Calculated properties

Calculations on a neutral vacant bromine site (site 2 of 6) in plumbous bromide (space group P3m1, #156) (36-atom cell, Br-rich) with r2SCAN+rVV10 yield a defect formation enthalpy ΔHf of 3.12 eV.
With HSE06@PBE, we obtain for the (11-20) face of potassium lutetium tetrafluoride (space group R-3m, #166) (3.9 Å film) a calculated VBM–CBM gap of 8.78 eV.
With GGA-PBEsol, we obtain for Ca3CO (space group Pm-3m) a longitudinal wave speed cL in a polycrystal of 7.325 km/s, a S-wave velocity of the polycrystalline material of 4.532 km/s and a ΘD (elastic) of 568.3 K.
Calculations on the (110) face of ditantalum pentoxide (space group Cmmm, #65) (7.4 Å film) with GGA-PBEsol yield a specific surface energy of 0.67 J m⁻².
Calculations on a neutral hydrogen interstitial defect in hcp aluminium (space group P63/mmc, #194) (36-atom cell) with WC yield a DOS within ~0.4 eV of EF of 0.404 states/eV per atom.
Calculations on the (10-10) face of MgSn2Br6 (space group P-31m, #162) (12.2 Å film) with vdW-DF-C09 (remark: doubtful: it includes the strain energy of another functional's geometry) yield a specific surface energy of 0.33 J m⁻².
With LDA, we obtain for a two-dimensional (2D) nanosheet of ScSbSeTe2 (space group R3m, #160) (2 layers) (remark: doubtful) a conduction band minimum below the vacuum level of 5.85 eV.
Calculations on the (0001) face of titanium(IV) carbide (space group P63/mmc, #194) (4.3 Å film) with GGA-PBE yield a VBM depth below vacuum of 4.41 eV.
Calculations on SnGeSiN4 (space group P21/m, #11) with GGA-PBEsol yield a cell length a of 8.091 Å, a cell length b of 3.123 Å, a lattice constant c of 8.198 Å, a theoretical density of 5.026 g/cc, an average distance from each atom to its closest neighbor of 1.806 Å and a lattice parameter β (conventional cell) of 118.5 °.
Calculations on tungsten-site iron (site 1 of 2) in W2MoVS8 (space group Pmm2, #25) (1 in 4) with PBE+D3(BJ) yield a cell length a of 3.143 Å, a cell length b of 11.77 Å, a lattice constant c of 5.451 Å, an average distance from the impurity site to the 6 nearest atoms of 2.323 Å and a change in cell volume per atom of -1.288 %.
With RPBE, we obtain for Pt2GeSi (space group P21/m) a DOS within ~0.2 eV of EF of 0.261 states/eV per atom.
With r²SCAN, we obtain for the (001) face of titanium(II) selenide (space group Pnma, #62) (12.5 Å film) a specific surface energy of 1.13 J m⁻².
Calculations on W2MoGe2Si4 (space group Cm, #8) with GGA-PBEsol yield a cell length a of 8.564 Å, a cell length b of 3.232 Å and a lattice constant c of 9.719 Å.
With GGA-PBEsol, we obtain for the (110) face of Ru2Pt (space group C2/m, #12) (10.4 Å film) an E_vac − EF of 4.72 eV.
Calculations on the (100) face of Mg2Cu2SnSb (space group Pmn21, #31) (8.7 Å film) with r²SCAN yield a specific surface energy of 0.95 J m⁻².
With r²SCAN, we obtain for a neutral vacant germanium site in Ge2SiN4 (space group I-42d, #122) (28-atom cell) an average outward breathing displacement of the defect's nearest neighbours of 0.062 Å and a maximum host-atom displacement Δr_max of 0.107 Å.